Simulation summary

r2SCAN meta-GGA run on In at the Ru(0001)/O-terminated α-quartz SiO2(0001) coincidence interface, Γ = 1/0.82 atoms/nm², 13:4 interface supercell, twisted by 13.9°, SiO2 lattice strained -0.9% and -0.9% (remark: not checked against measurements; an idealized interface, with no sites tried inside the SiO2; the fracture surfaces are metastable; the bare oxygen-rich face may have a lower form) finished: free-surface segregation energy in ruthenium, solute on the Ru fracture surface, referenced to a bulk substitutional site (negative if bound) = -2.47 eV